Calculated properties

Compound	Case	Functional	Remark	Result
Cu–Ge pair (neutral atoms, isolated)	ΔE = E_pair − ΣE_atom, lowest electronic state identified	scalar-relativistic LDA	not checked against measurements	two-body interaction energy at 2 Å separation -2.888 eV
Lu–Bi pair (neutral atoms, isolated)	ΔE = E_pair − ΣE_atom, lowest electronic state identified	scalar-relativistic r2SCAN	not checked against measurements; lacks spin-orbit coupling, which matters here	two-body interaction energy at 2 Å separation 4.154 eV; two-body interaction energy at 2.2 Å separation 0.252 eV; two-body interaction energy at 2.4 Å separation -1.429 eV; two-body interaction energy at 2.6 Å separation -1.917 eV
Ge–In pair (neutral atoms, isolated)	ΔE = E_pair − ΣE_atom, lowest electronic state identified	scalar-relativistic LDA	not checked against measurements; the basis may hold a barely bound electron too tightly	two-body interaction energy at 0.45 Å separation 3214.5 eV
Li–Tc pair (neutral atoms, isolated)	ΔE = E_pair − ΣE_atom, lowest electronic state identified	scalar-relativistic ωB97M-V	not checked against measurements	two-body interaction energy at 1.4 Å separation 4.029 eV; two-body interaction energy at 1.5 Å separation 2.826 eV; two-body interaction energy at 1.6 Å separation 1.929 eV; two-body interaction energy at 1.8 Å separation 0.552 eV; two-body interaction energy at 2 Å separation -0.386 eV; two-body interaction energy at 2.2 Å separation -0.893 eV
an isolated pair of neutral La atoms	lowest electronic state found, relative to the separate atoms	scalar-relativistic MP2	not checked against measurements	two-body interaction energy at 1.5 Å separation 56.08 eV; two-body interaction energy at 1.6 Å separation 37.62 eV; two-body interaction energy at 1.8 Å separation 16.02 eV; two-body interaction energy at 2 Å separation 5.410 eV; two-body interaction energy at 2.2 Å separation 0.137 eV; two-body interaction energy at 2.4 Å separation -2.037 eV
Cu–Kr pair (neutral atoms, isolated)	ΔE = E_pair − ΣE_atom, lowest electronic state identified	scalar-relativistic PBE0	not checked against measurements	two-body interaction energy at 0.25 Å separation 10604.6 eV; two-body interaction energy at 0.3 Å separation 6963.6 eV; two-body interaction energy at 0.35 Å separation 4604.5 eV; two-body interaction energy at 0.4 Å separation 3184.9 eV; two-body interaction energy at 0.45 Å separation 2290.4 eV; two-body interaction energy at 0.5 Å separation 1670.6 eV
Be–Ne pair (neutral atoms, isolated)	ΔE = E_pair − ΣE_atom, lowest electronic state identified	scalar-relativistic Hartree-Fock	not checked against measurements	two-body interaction energy at 1.2 Å separation 4.069 eV; two-body interaction energy at 1.3 Å separation 2.966 eV; two-body interaction energy at 1.4 Å separation 2.314 eV; two-body interaction energy at 1.5 Å separation 1.900 eV; two-body interaction energy at 1.6 Å separation 1.605 eV; two-body interaction energy at 1.8 Å separation 1.166 eV
an isolated pair of neutral N and Pd atoms	lowest electronic state found, relative to the separate atoms	scalar-relativistic MP2	not checked against measurements	two-body interaction energy at 0.45 Å separation 890.0 eV; two-body interaction energy at 0.5 Å separation 662.1 eV; two-body interaction energy at 0.6 Å separation 363.9 eV; two-body interaction energy at 0.7 Å separation 198.8 eV; two-body interaction energy at 0.8 Å separation 110.7 eV; two-body interaction energy at 0.9 Å separation 62.99 eV
S–Ca pair (neutral atoms, isolated)	ΔE = E_pair − ΣE_atom, lowest electronic state identified	scalar-relativistic MP2	not checked against measurements	two-body interaction energy at 1.8 Å separation 0.326 eV; two-body interaction energy at 2 Å separation -2.275 eV
C–Cs pair (neutral atoms, isolated)	ΔE = E_pair − ΣE_atom, lowest electronic state identified	scalar-relativistic MP2	not checked against measurements	two-body interaction energy at 0.15 Å separation 10723.5 eV; two-body interaction energy at 0.2 Å separation 6195.0 eV; two-body interaction energy at 0.25 Å separation 3835.1 eV; two-body interaction energy at 0.3 Å separation 2528.8 eV; two-body interaction energy at 0.35 Å separation 1764.4 eV; two-body interaction energy at 0.4 Å separation 1280.9 eV
V–La pair (neutral atoms, isolated)	ΔE = E_pair − ΣE_atom, lowest electronic state identified	scalar-relativistic r2SCAN	not checked against measurements	two-body interaction energy at 0.7 Å separation 623.7 eV; two-body interaction energy at 0.8 Å separation 387.9 eV; two-body interaction energy at 0.9 Å separation 242.3 eV
Ag–Hg pair (neutral atoms, isolated)	ΔE = E_pair − ΣE_atom, lowest electronic state identified	scalar-relativistic LDA	not checked against measurements	two-body interaction energy at 1.5 Å separation 36.27 eV; two-body interaction energy at 1.6 Å separation 23.12 eV; two-body interaction energy at 1.8 Å separation 8.831 eV; two-body interaction energy at 2 Å separation 2.807 eV; two-body interaction energy at 2.2 Å separation 0.394 eV; two-body interaction energy at 2.4 Å separation -0.466 eV
an isolated pair of neutral Ar and La atoms	lowest electronic state found, relative to the separate atoms	scalar-relativistic MP2	not checked against measurements	two-body interaction energy at 0.9 Å separation 263.7 eV; two-body interaction energy at 1 Å separation 182.4 eV; two-body interaction energy at 1.1 Å separation 126.0 eV; two-body interaction energy at 1.2 Å separation 86.89 eV; two-body interaction energy at 1.3 Å separation 60.95 eV; two-body interaction energy at 1.4 Å separation 43.16 eV
Rh–Ba pair (neutral atoms, isolated)	ΔE = E_pair − ΣE_atom, lowest electronic state identified	scalar-relativistic PBE0	not checked against measurements	two-body interaction energy at 0.35 Å separation 9186.5 eV; two-body interaction energy at 0.4 Å separation 6368.8 eV; two-body interaction energy at 0.45 Å separation 4601.5 eV; two-body interaction energy at 0.5 Å separation 3404.1 eV; two-body interaction energy at 0.6 Å separation 1916.8 eV; two-body interaction energy at 0.7 Å separation 1108.1 eV
B–N pair (neutral atoms, isolated)	ΔE = E_pair − ΣE_atom, lowest electronic state identified	scalar-relativistic CCSD(T)	not checked against measurements; less sure, as one determinant describes the pair poorly	two-body interaction energy at 0.15 Å separation 1517.9 eV; two-body interaction energy at 1.1 Å separation -2.523 eV
He–Au pair (neutral atoms, isolated)	ΔE = E_pair − ΣE_atom, lowest electronic state identified	scalar-relativistic Hartree-Fock	not checked against measurements	two-body interaction energy at 1.4 Å separation 3.846 eV; two-body interaction energy at 1.5 Å separation 2.730 eV; two-body interaction energy at 1.6 Å separation 2.003 eV; two-body interaction energy at 1.8 Å separation 1.156 eV; two-body interaction energy at 2 Å separation 0.698 eV; two-body interaction energy at 2.2 Å separation 0.426 eV